Calculated properties

Q: What does DFT (r2SCAN) give for Mg2Pd3Al5 (space group Cmc21)?
A: The volume per atom is 16.4 Å³/atom.

Task: estimate the r2SCAN+rVV10 shifted to the HSE06 gap result for CuC4N10H10Cl2 (space group P-1).
Answer: 589 nm refractive index along an indicatrix axis inclined at 44° to b 1.61, refractive index at 589 nm for light polarized at 45° to a 1.82 and principal index of refraction at λ = 589 nm with vibration direction 11° from c 1.84

Task: estimate the r2SCAN+rVV10 result for CuAgTl2I4 (space group I-42m).
Answer: conduction-band density-of-states effective mass 0.49 m0, effective density of states in the conduction band at 300 K 8.6e+18 cm⁻³, gap to the next-higher conduction band 1.45 eV, valence-band hole effective mass 4.2 m0, DOS effective mass m*_DOS (holes) 8.2 m0 and effective density of states in the valence band at 300 K 5.9e+20 cm⁻³

Task: estimate the r2SCAN+rVV10 result for ZnGaAlTe4 (space group I-4).
Answer: conduction-band density-of-states effective mass 0.34 m0, effective density of states in the conduction band at 300 K 4.9e+18 cm⁻³, gap to the next-higher conduction band 0.89 eV, valence-band hole effective mass 0.53 m0, DOS effective mass m*_DOS (holes) 1.4 m0 and effective density of states in the valence band at 300 K 4.1e+19 cm⁻³

Q: What does DFT (r2SCAN) give for Al2PbSb2O7 (space group R32)?
A: The E_form is -2.14 eV/atom.

Q: What does r2SCAN+rVV10 give for ScAuTe2 (space group Amm2)?
A: The modulus of rigidity is 34.0 GPa, the Young's modulus is 87.2 GPa, the transverse contraction ratio is 0.28, the D_calc is 8.24 g/cm^3, the modulus of hydrostatic compression is 61.0 GPa and the universal elastic anisotropy index is 1.2.

Q: What does DFT (r2SCAN) give for SrK6O4 (space group P63mc)?
A: The mean net atomic charge of K from Bader analysis is 0.78 e, the mean net atomic charge of Sr from Bader analysis is 1.44 e and the mean net atomic charge of O from Bader analysis is -1.52 e.

Task: estimate the DFT (r2SCAN) result for Hf6VRh5 (space group Pmmn).
Answer: computed energy gap including spin-orbit interaction 0.00 eV

Q: What does r2SCAN+rVV10 give for Sr6TeS4 (space group Cmcm)?
A: The average Bader volume of Sr is 21.0 Å3, the average Bader volume of Te is 55.1 Å3 and the average Bader volume of S is 36.2 Å3.

Q: What does DFT (r2SCAN) give for YRh2B2 (space group I4/mmm)?
A: The bare plasma frequency ω_pl is 5.06 eV, the √⟨v_F²⟩ is 7.30 ×10⁵ m/s, the resistivity–mean free path product (ρλ) is 14.6 ×10⁻¹⁶ Ω m², the lowest plasma frequency ω_p is 4.52 eV, the largest principal value of ω_p is 5.98 eV and the resistivity–mean free path product along the best axis is 11.0 ×10⁻¹⁶ Ω m².

Q: What does DFT (r2SCAN) give for AlHgCsF6 (space group Imma)?
A: The conduction-band density-of-states effective mass is 0.79 m0, the effective density of states in the conduction band at 300 K is 1.8e+19 cm⁻³, the gap to the next-higher conduction band is 1.91 eV, the valence-band hole effective mass is 3.7 m0, the DOS effective mass m*_DOS (holes) is 8.4 m0 and the effective density of states in the valence band at 300 K is 6.1e+20 cm⁻³.

Q: What does r2SCAN+U give for Ti5Cr5La8Ca2O30 (space group P-1)?
A: The E_form is -3.36 eV/atom.

Task: estimate the DFT (r2SCAN) result for In5Pd6Ni (space group Immm).
Answer: magnetic moment 0.00 μ_B/atom

Task: estimate the DFT (r2SCAN) result for ScZnAl (space group Immm).
Answer: DOS at the Fermi level 0.57 per eV per atom

Q: What does r2SCAN+rVV10 give for La6Ge2AsSe3 (space group C2/m)?
A: The main component V_zz of the EFG tensor at Ge is 0.92 ×10²¹ V/m², the EFG asymmetry (Ge) is 0.33, the Ge quadrupolar coupling constant C_Q (absolute value) is 4.38 MHz, the Ge NQR frequency ν_NQR (highest line) is 0.724 MHz, the main component V_zz of the EFG tensor at As is 1.65 ×10²¹ V/m² and the EFG asymmetry (As) is 0.58.

Q: What does DFT (r2SCAN) give for AgY3N (space group Imma)?
A: The maximum ρλ over the transport axes is 27.6 ×10⁻¹⁶ Ω m².

Q: What does DFT (r2SCAN) give for Mo6NiSe8 (space group P1)?
A: The shortest Ni–Se bond length is 2.30 Å, the shortest Mo–Se bond length is 2.52 Å and the shortest Ni–Mo bond length is 2.53 Å.

Task: estimate the GW (G0W0 from r2SCAN) result for chalcopyrite-type CuPN2.
Answer: quasiparticle weight at the valence band maximum 0.71 and quasiparticle residue at the bottom of the conduction band 0.80

Q: What does DFT (r2SCAN) give for Zn4PbSiTeO10 (space group Pnma)?
A: The volume per atom is 12.4 Å³/atom.

Task: estimate the DFT (r2SCAN) result for CrPdAu6 (space group P4/mmm).
Answer: magnetic moment 0.00 μ_B/atom

Task: estimate the DFT (r2SCAN) result for Sc2InAl (space group I4/mmm).
Answer: bare plasma frequency ω_pl 3.71 eV, √⟨v_F²⟩ 4.49 ×10⁵ m/s, resistivity–mean free path product (ρλ) 18.1 ×10⁻¹⁶ Ω m², lowest plasma frequency ω_p 3.67 eV, largest principal value of ω_p 3.77 eV and resistivity–mean free path product along the best axis 17.7 ×10⁻¹⁶ Ω m²

Task: estimate the DFT (r2SCAN) result for Be3ScAs3 (space group R-3).
Answer: main component V_zz of the EFG tensor at Sc -0.018 ×10²¹ V/m², EFG asymmetry (Sc) 0.00, Sc quadrupolar coupling constant C_Q (absolute value) 0.095 MHz, Sc NQR frequency ν_NQR (highest line) 0.020 MHz, main component V_zz of the EFG tensor at Be -0.127 ×10²¹ V/m² and EFG asymmetry (Be) 0.09

Task: estimate the r2SCAN+rVV10 result for Tl2Y2HfSe6 (space group C2/m).
Answer: shortest Hf–Se bond length 2.69 Å, shortest Y–Se bond length 2.85 Å and shortest Tl–Se bond length 3.23 Å

Q: What does DFT (r2SCAN) give for InCu4Pd15 (space group P4/mmm)?
A: The real part of the relative permittivity at 633 nm is -12 and the imaginary part of the relative permittivity at 633 nm is 18.

Q: What does r2SCAN+U give for V3TiO8 (space group P1)?
A: The second-order elastic constant C44 is 50.1 GPa, the second-order elastic constant C55 is 60.0 GPa, the second-order elastic constant C66 is 55.2 GPa, the second-order elastic constant C14 is -8.4 GPa, the second-order elastic constant C15 is -2.8 GPa and the second-order elastic constant C16 is 7.2 GPa.

Q: What does DFT (r2SCAN) give for TmZnSn2 (space group P4/nmm)?
A: The spectral reflectance R(λ) at 450 nm is 60 %, the spectral reflectance R(λ) at 550 nm is 57 %, the spectral reflectance R(λ) at 633 nm is 54 % and the spectral reflectance R(λ) at 650 nm is 54 %.

Q: What does DFT (r2SCAN) give for Al8Ni4Ca (space group I4/mmm)?
A: The real part of the relative permittivity at 633 nm is 2.4 and the imaginary part of the relative permittivity at 633 nm is 13.

Q: What does DFT (r2SCAN) give for Al8IrSc2 (space group P4/mmm)?
A: The mean net atomic charge of Sc from Bader analysis is 1.30 e, the mean net atomic charge of Ir from Bader analysis is -5.19 e and the mean net atomic charge of Al from Bader analysis is 0.32 e.

Q: What does r2SCAN+rVV10 shifted to the HSE06 gap give for Ba2BiAlS5 (space group Cmc21)?
A: The refractive index n_a at 589 nm is 2.69, the refractive index along the b axis at 589 nm is 2.59 and the c-axis refractive index at 589 nm is 2.59.

Task: estimate the r2SCAN shifted to the HSE06 gap result for WMnN2 (space group Pbcm).
Answer: computed absorption edge offset above E_g 0.78 eV, energy at which direct absorption first reaches 10 per micrometre 2.10 eV, direct-transition absorption coefficient α(589 nm) 10 per μm and ideal PCE at 0.5 μm absorber thickness (direct transitions only) 12.7 %

Q: What does DFT (r2SCAN) give for Ga3ZnPt4Ba2 (space group P-4m2)?
A: The Ga 4s electron count per atom (filled states) is 1.4, the band center ε_4s − E_F of occupied Ga states is -6.55 eV, the Ga 4p electron count per atom (filled states) is 2.3 and the band center ε_4p − E_F of occupied Ga states is -3.30 eV.

Q: What does DFT (r2SCAN) give for Zn3PtPd2Mg3 (space group P-62m)?
A: The absorptive part of the interband relative permittivity at 0.5 eV is 91, the absorptive part of the interband relative permittivity at 0.75 eV is 55, the absorptive part of the interband relative permittivity at 1 eV is 34, the absorptive part of the interband relative permittivity at 1.25 eV is 21, the absorptive part of the interband relative permittivity at 1.5 eV is 13 and the absorptive part of the interband relative permittivity at 2 eV is 8.8.